DFT results

Crystal  System  Method  Remark  ¹⁷O quadrupole coupling C_Q (eQV_zz/h) [MHz]  η (EFG)
low-density a-InGaZnO₄ model with ρ = 5.24 g·cm⁻³  O atom (bonded to 1 In, 1 Ga and 2 Zn; 3.95 Å from the defect) at an O vacancy holding one H (charge -1; as H on metal; the missing O was bonded to 1 Ga and 2 Zn; nearest metals Zn at 1.3 Å, Zn at 1.6 Å, Ga at 1.7 Å, In at 3.1 Å and Zn at 3.5 Å)  r2SCAN  such values missed their lab check; a learned potential made the glass; metals trap two of the electrons, and in HSE06 such forms are almost never as stable as charge +1  -3.79  0.54